Simulation summary

formula  space group  case  functional  remark  result
monoclinic Ba2Bi2O2S3  C2/m  -1.5% biaxial strain in the (100) plane  v2-sregTM  -  computed band gap 1.88 eV
orthorhombic B4TaTi  Pmma  2 + 2 superlattice  r2SCAN  -  volume 8.8 Å³/atom
orthorhombic Cu2NiP4PtSr4  Imm2  +1% biaxial strain in the (001) plane  PBEsol  doubtful  density of states within about 0.4 eV of the Fermi level 0.327 states/eV per atom
cubic ordered GaP0.75As0.25  P-43m  -  PBEsol  -  lowest optical phonon at the zone centre (negative if imaginary) 88.56 cm⁻¹; mean lattice thermal conductivity at 300 K 43.98 W/(m K); mean lattice thermal conductivity at 300 K with a single isotope of each element 45.51 W/(m K)
monoclinic Ga2InP2Sb  Cm  -  r2SCAN  -  lowest optical phonon at the zone centre (negative if imaginary) 65.98 cm⁻¹; mean lattice thermal conductivity at 300 K 24.44 W/(m K); mean lattice thermal conductivity at 300 K with a single isotope of each element 24.97 W/(m K)
trigonal BaGa2Si2  P-3m1  -  PBEsol  -  density 4.758 g/cm³; mean distance to the nearest neighbour 2.648 Å; lattice constant a 4.205 Å; lattice constant c 7.588 Å; mean distance from the Ga site to its 4 nearest neighbours 2.528 Å
monoclinic BiCs2S3SeY  Pm  -  HSE06+BSE  -  refractive index at 589 nm with excitons 2.908
tetragonal GeMg4Se5  I4/m  -  LDA  -  volume 20.1 Å³/atom
trigonal AsNiTe  P3m1  -  r2SCAN+rVV10  -  lowest optical phonon at the zone centre (negative if imaginary) 108.3 cm⁻¹
NaSrInF6  P312  -  r2SCAN  -  lowest optical phonon at the zone centre (negative if imaginary) 69.28 cm⁻¹; mean electronic relative permittivity 2.014; long-wavelength refractive index (mean over directions) 1.419; birefringence (extraordinary less ordinary index) -0.007
tetragonal ordered Ba0.5Ca0.5O  P4/mmm  -  HSE12  -  volume 17.9 Å³/atom
orthorhombic O8Pb2SiSn  Immm  -  r2SCAN  -  mean electron mass 0.15 m_e
orthorhombic Bi2OSe2  Cmc2_1  -  PBEsol  -  energy of formation -0.64 eV/atom
rhombohedral AlAsPTl  R3m  on the lattice of InAlPAs  r2SCAN  -  mean distance to the nearest neighbour 2.458 Å; mean distance from the Tl site to its 4 nearest neighbours 2.563 Å
InAl5As3Sb3  P3m1  -  PET-OMAD-S (machine-learned potential)  -  volume 26.8 Å³/atom
orthorhombic B4InSb5  Imm2  -  OFR2  -  volume 20.7 Å³/atom